Calculated properties

## pyrite-type NiAs2, neutral Ni vacancy (V_Ni), As-rich limit, 24-atom supercell
DFT (PBE) results
formation energy: 2.0 eV

## HfZr7N8 (C2/m), neutral Zr vacancy (site 1 of 4), 32-atom cell, from the pure elements
MACE-MPA-0 (machine-learned potential) results
formation energy: 2.6 eV

## InAs, neutral As vacancy (V_As), As-rich limit, 32-atom supercell
DFT (PBEsol) results
remark: doubtful: it includes the strain energy of another functional's geometry
formation energy: 2.3 eV

## Ti6CN5 (P2/m), neutral Ti vacancy (site 3 of 4), 24-atom cell, from the pure elements
DFT (PBEsol) results
formation energy: 5.1 eV

## spinel FeCr2S4 (Fd-3m), neutral S interstitial, 28-atom cell, from the pure elements
MACE-MPA-0 (machine-learned potential) results
formation energy: 1.2 eV

## Cs3RbF4 (Pm-3m), neutral F vacancy (next to 6 Cs), 32-atom cell, from the pure elements
DFT (PBEsol) results
formation energy: 6.0 eV

## ordered SnS1.75Se0.25 (P1), neutral antisite Se on the Sn sublattice (Se_Sn) (site 4 of 4), 24-atom cell, chemical potentials of the pure elements
SevenNet-l3i5+D3(BJ) (machine-learned potential) results
formation energy: 2.5 eV

## Ge2STe (Pm), neutral S vacancy, 32-atom cell, from the pure elements
DFT-LDA results
formation energy: 2.1 eV

## WC-type TaN, neutral Ta vacancy (V_Ta), Ta-rich limit, 36-atom supercell
BLYP results
remark: doubtful: it includes the strain energy of another functional's geometry
formation energy: 2.2 eV

## Al2CS (R3m), neutral Al vacancy (V_Al) (3-fold site), 28-atom cell, chemical potentials of the pure elements
DFT (PBEsol) results
formation energy: 6.1 eV

## Al3InSc2N6 (Amm2), neutral Sc vacancy (V_Sc) (site 1 of 2), 24-atom cell, chemical potentials of the pure elements
DFT (PBE) results
formation energy: 8.5 eV

## AlFe3H (Pm-3m), neutral antisite Al on the Fe sublattice (Al_Fe), 40-atom cell, chemical potentials of the pure elements
DFT (PBEsol) results
formation energy: 0.3 eV